Computed values

With WC, we obtain for HfTaCSi in R3m, No. 160 a density of states within about 0.2 eV of the Fermi level of 0.662 states/eV per atom and a mean Fermi velocity of 3.921 10⁵ m/s. Calculations on CoCuAl in P3m1, No. 156 with DFT (PBE) yield a density of states within about 0.2 eV of the Fermi level of 0.872 states/eV per atom, a mean Fermi velocity of 2.505 10⁵ m/s, a spin polarisation near the Fermi level of -51.96 % and a largest spin moment on one atom of 1.176 μB. Calculations on PtPdNi2Ge4 in Pm, No. 6 with DFT-LDA yield a density of states within about 0.2 eV of the Fermi level of 0.317 states/eV per atom. Calculations on TaW in R-3m, No. 166 with RPBE yield a density of states within about 0.2 eV of the Fermi level of 1.076 states/eV per atom and a mean Fermi velocity of 5.088 10⁵ m/s.